AlB2-type YB2 (P6/mmm), neutral B vacancy, 24-atom cell, Y-rich; PBE; E_form: 1.25 eV
AgAuPt2 (P2/m, no. 10); PBE; density of states N(E) averaged over approximately EF ± 0.4 eV: 0.530 states/eV per atom
CdSbS2Cl (Pnma); PBE; computed energy gap: 1.63 eV
HfN3P (Amm2, no. 38), silicon atom occupying a phosphorus lattice site, substituted fraction x = 1/6; r2SCAN; unit cell dimension a: 2.983 Å; b: 5.488 Å; c-axis length: 8.725 Å; mean distance between the dopant and its 4 nearest neighbours: 1.769 Å; change in cell volume per atom: 0.986 %
HfO4Zr (I-4m2, no. 119), (100) face, t_film = 8.0 Å; r2SCAN+SOC (remark: doubtful: it includes the strain energy of another functional's geometry); surface energy σ: 1.09 J m-2
C3K2La2O12Si (Pm, no. 6); SevenNet-0 (machine-learned potential); highest Γ-point phonon frequency of the simulation cell: 1542 cm^-1
AlN3ScY (P3m1, no. 156), (11-20) face, t_film = 7.9 Å; PBEsol; E_vac − E_VBM: 3.17 eV
α-quartz GeO2 (P3221, no. 154), neutral oxygen self-interstitial, 27-atom supercell, O-rich conditions; LDA (remark: doubtful: it includes the strain energy of another functional's geometry); E_form: 1.43 eV
3R-MoS2 (R3m, no. 160), 2D form, layer count 2; PBE+D3(BJ); energy of cleavage: 0.55 J m-2
PdInSn (P3m1), (11-20) surface, 3.4 Å film; PBE; surface energy σ: 0.61 J m-2
CuNi (P-6m2, no. 187), platinum atom occupying a nickel lattice site, substituted fraction x = 1/18; PET-OMat-S (machine-learned potential); ΔE_sub: -0.45 eV
AlIn3N4 (Pm-3m, no. 221); PBEsol; computed energy gap: 0.56 eV
SbVS4 (P-6m2), Pb substituting for Sb, 1 in 4; LDA; density of states N(E) averaged over approximately EF ± 0.4 eV: 0.620 states/eV per atom; spin polarization near the Fermi level: -5.74 %; maximum site-projected spin moment: 0.267 Bohr magnetons
Ti2ZrCN2 (I4mm), (110) surface, 8.7 Å film; LDA; WF: 3.33 eV
body-centered tetragonal In, (110) face, t_film = 19.5 Å; LDA; density of states N(E) averaged over approximately EF ± 0.2 eV: 0.544 states/eV per atom
Cd3SSe2 (P3m1, no. 156); PBEsol; unit cell dimension a: 4.247 Å; c-axis length: 20.79 Å